crystal & space group & system & functional & result \\
\hline
Ba2SeTe & R-3m & - & r2SCANh & theoretical band gap 2.45 eV \\
NiAuSn4 & P4/mmm & - & SevenNet-l3i5 (machine-learned potential) & maximum zone-centre phonon frequency ω_max of the modelled cell 114.1 cm^-1 \\
In3CuN2S2 & No. 115 & - & LAK & enthalpy of formation -0.44 eV per atom \\
Be2SeTe & No. 122 & +1.5% isotropic strain within the (100) plane & vdW-DF-cx & energy relative to the unstrained structure 3.092 meV atom⁻¹; mean in-plane stress (negative in compression) 1.655 GPa \\